DFT results

Si on Hf's site next to Sr on Hf's site in monoclinic HfO2 in P21/c (charge -1, spin 1/2, about C1 symmetry) was studied in PBEsol on HSE06 geometries (remark: this charge is never the stable one), where its total spin-up minus spin-down population of the Hf atoms equals -0.01 electrons, its total spin-up minus spin-down population of the O atoms equals 1.01 electrons, its total spin-up minus spin-down population of the Si atoms equals 0.00 electrons and its total spin-up minus spin-down population of the Sr atoms equals 0.01 electrons. Within DD-PBE0 on HSE06 geometries, a Hf substitutional on Si adjacent to a Hf substitutional on Si in α-quartz silica (q = -1, S = 1/2, approximately C1 symmetry) is found to have a total spin-up minus spin-down population of the Hf atoms of 0.65 electrons, a total spin-up minus spin-down population of the O atoms of 0.34 electrons and a total spin-up minus spin-down population of the Si atoms of 0.01 electrons. A N substitutional on O adjacent to a Ti substitutional on Hf in hafnon (hafnium silicate) (q = 0, S = 1/2, approximate Cs symmetry) was studied in PBEsol on HSE06 geometries, where its total spin-up minus spin-down population of the Hf atoms equals -0.01 electrons, its total spin-up minus spin-down population of the N atoms equals 0.78 electrons, its total spin-up minus spin-down population of the O atoms equals 0.22 electrons, its total spin-up minus spin-down population of the Si atoms equals 0.01 electrons and its total spin-up minus spin-down population of the Ti atoms equals -0.02 electrons. Zn on Hf's site in HfZrO4 in Pc (polar orthorhombic phase, Hf and Zr in alternate (001) planes, charge -1, spin 1/2, about C1 symmetry) was studied in DD-PBE0 on HSE06 geometries (remark: this charge is never the stable one), where its total spin-up minus spin-down population of the Hf atoms equals -0.01 electrons, its total spin-up minus spin-down population of the O atoms equals 1.03 electrons, its total spin-up minus spin-down population of the Zn atoms equals 0.00 electrons and its total spin-up minus spin-down population of the Zr atoms equals -0.02 electrons. A Hf substitutional on Si adjacent to a vacant N site in β-silicon nitride (q = 0, S = 1/2, 3-fold coordinated N site with a mean Si–N distance of 1.73 Å, approximate Cs symmetry) was studied in DD-PBE0 on HSE06 geometries, where its total spin-up minus spin-down population of the Hf atoms equals 0.27 electrons, its total spin-up minus spin-down population of the N atoms equals 0.28 electrons and its total spin-up minus spin-down population of the Si atoms equals 0.45 electrons. Hf on La's site next to N on O's site in hexagonal La2O3 in P-3m1 (charge +1, spin 1/2, on the O site with 6 La at a mean 2.73 Å, about C1 symmetry) was studied in DD-PBE0 on HSE06 geometries (remark: this charge is never the stable one), where its total spin-up minus spin-down population of the Hf atoms equals -0.01 electrons, its total spin-up minus spin-down population of the La atoms equals 0.05 electrons, its total spin-up minus spin-down population of the N atoms equals 0.85 electrons and its total spin-up minus spin-down population of the O atoms equals 0.11 electrons.